A surface Ru atom (bonded to 9 Ru, and to Ti of the adsorbate; level with the adsorbate-free surface's top heavy atom) beside the adsorbed product of the step Ti(NMe2)4 → Ti(NMe2)3* + NMe2* on bare Ru(0001) (coverage 0.99 per nm²) was studied in r²SCAN+rVV10 (remark: the product may have lower forms), where its shortest Ru–Ru bond equals 2.61 angstrom, its maximum Ru–Ru bond length equals 2.80 angstrom and its d(Ru–Ti_ads) equals 2.49 angstrom.